Formula & System & Method & Remark & Quadrupole coupling C_Q of ⁷¹Ga [MHz] & Field-gradient asymmetry η \\
\hline
low-density amorphous InGaZnO$_4$ (5.53 g/cm³) & Ga atom (bonded to 4 O; 3.74 Å from the defect) at interstitial H (charge +1; as a hydroxyl; nearest metals Zn at 2.5 Å, Ga at 2.5 Å, Zn at 2.5 Å, Ga at 2.7 Å and Zn at 3.0 Å) & r2SCAN & such values missed their lab check; a learned potential made the glass & 21.7 & 0.55 \\
amorphous In-Ga-Zn-O (In:Ga:Zn = 1:3:2) & Ga atom (bonded to 5 O at 1.85 to 2.07 Å), quenched structure 7, no defects & r2SCAN & such values missed their lab check; a learned potential made the glass & 5.5 & 0.85 \\